Computed values

low-density amorphous InGaZnO4 (4.75 g/cm³), O atom (bonded to 1 In, 1 Ga and 2 Zn; 3.30 Å from the defect) at interstitial H (charge -1; as H on metal; nearest metals Ga at 1.7 Å, Zn at 1.7 Å, Zn at 3.4 Å, In at 3.6 Å and Zn at 3.6 Å)
functional: r2SCAN
remark: not checked against measurements; a learned potential made the glass; usually not the lowest form at this charge; without the cell's charged background, about 0.2 eV higher per unit of positive charge; with the core hole its sign may differ
initial-state O 1s core-level shift (CLS) from the mean O binding energy in the defect-free film: 0.14 eV
O 1s binding energy shift in the initial-state approximation, relative to the same atom without the defect: -0.15 eV